DFT-HSE06 run on Sc2PbSb in R-3m finished: elastic tensor component C13 = 53.35 GPa, elastic tensor component C33 = 102.8 GPa, elastic tensor component C44 = 46.60 GPa, Voigt-Reuss-Hill Poisson ratio ν_VRH = 0.330, longitudinal sound speed in the polycrystalline material = 3.812 km/s, transverse wave speed c_T in a polycrystalline solid = 1.919 km/s
DFT-PBEsol run on Sr2SeH2 in I4/mmm finished: elastic tensor component C13 = 22.34 GPa, elastic tensor component C33 = 75.96 GPa, elastic tensor component C44 = 18.07 GPa, Voigt-Reuss-Hill Poisson ratio ν_VRH = 0.268, longitudinal sound speed in the polycrystalline material = 4.181 km/s, transverse wave speed c_T in a polycrystalline solid = 2.353 km/s
DFT-PBEsol run on Cd₂ZnSeTe₂ in P3m1, No. 156 finished: elastic tensor component C13 = 31.35 GPa, elastic tensor component C33 = 82.14 GPa, elastic tensor component C44 = 14.09 GPa, Voigt-Reuss-Hill Poisson ratio ν_VRH = 0.339, longitudinal sound speed in the polycrystalline material = 3.471 km/s, transverse wave speed c_T in a polycrystalline solid = 1.712 km/s
DFT-PBEsol run on ordered ZnS₀.₂₅Te₀.₇₅ in P3m1, No. 156 finished: elastic tensor component C13 = 31.38 GPa, elastic tensor component C33 = 108.1 GPa, elastic tensor component C44 = 20.44 GPa, Voigt-Reuss-Hill Poisson ratio ν_VRH = 0.304, longitudinal sound speed in the polycrystalline material = 3.985 km/s, transverse wave speed c_T in a polycrystalline solid = 2.115 km/s
DFT-PBEsol run on ZrPdGe (zirconium palladium germanide) in P6̄m2, No. 187 finished: elastic tensor component C13 = 107.0 GPa, elastic tensor component C33 = 193.8 GPa, elastic tensor component C44 = 70.41 GPa, polarization-averaged intraband plasma energy = 4.260 eV, ab-plane unscreened plasma frequency = 3.230 eV, Drude ħω_p (c-axis component) = 5.795 eV
DFT-PBEsol run on Al₆PAs₃Sb₂ in P4̄m2, No. 115 finished: elastic tensor component C13 = 50.41 GPa, elastic tensor component C33 = 98.72 GPa, elastic tensor component C44 = 45.63 GPa, Voigt-Reuss-Hill Poisson ratio ν_VRH = 0.272, empirically estimated Vickers hardness = 5.427 GPa, longitudinal sound speed in the polycrystalline material = 5.532 km/s
DFT-PBEsol run on SrGaAlTe4 in P4/nbm finished: elastic tensor component C13 = 15.49 GPa, elastic tensor component C33 = 70.41 GPa, elastic tensor component C44 = 17.47 GPa, Voigt-Reuss-Hill Poisson ratio ν_VRH = 0.248, longitudinal sound speed in the polycrystalline material = 3.100 km/s, transverse wave speed c_T in a polycrystalline solid = 1.795 km/s
DFT-PBEsol run on Hf2N2S in P63/mmc finished: elastic tensor component C13 = 107.9 GPa, elastic tensor component C33 = 284.8 GPa, elastic tensor component C44 = 87.29 GPa, Voigt-Reuss-Hill Poisson ratio ν_VRH = 0.309, longitudinal sound speed in the polycrystalline material = 5.397 km/s, transverse wave speed c_T in a polycrystalline solid = 2.835 km/s
HISS+SOC run on Cs₃AuI₂ (cesium gold iodide) in I4/mmm, No. 139 finished: elastic tensor component C13 = 2.38 GPa, elastic tensor component C33 = 21.16 GPa, elastic tensor component C44 = 2.42 GPa, Voigt-Reuss-Hill Poisson ratio ν_VRH = 0.288, longitudinal sound speed in the polycrystalline material = 1.868 km/s, transverse wave speed c_T in a polycrystalline solid = 1.020 km/s
rVV10 run on WV₃S₈ (tungsten vanadium sulfide) in P6̄m2, No. 187 finished: elastic tensor component C13 = 12.05 GPa, elastic tensor component C33 = 55.01 GPa, elastic tensor component C44 = 9.76 GPa, largest single-site spin moment (m_max) = 0.802 μ_B, Voigt-Reuss-Hill Poisson ratio ν_VRH = 0.267
DFT-PBEsol run on Rh₂CuAl intermetallic in P4/mmm, No. 123 finished: elastic tensor component C13 = 180.8 GPa, elastic tensor component C33 = 292.8 GPa, elastic tensor component C44 = 134.6 GPa, Voigt-Reuss-Hill Poisson ratio ν_VRH = 0.321, longitudinal sound speed in the polycrystalline material = 5.913 km/s, transverse wave speed c_T in a polycrystalline solid = 3.036 km/s
SOGGA run on RaPbSe₂ (radium lead selenide) in R3̄m, No. 166 finished: elastic tensor component C13 = 38.42 GPa, elastic tensor component C33 = 64.82 GPa, elastic tensor component C44 = 37.53 GPa, Voigt-Reuss-Hill Poisson ratio ν_VRH = 0.291, longitudinal sound speed in the polycrystalline material = 3.169 km/s, transverse wave speed c_T in a polycrystalline solid = 1.720 km/s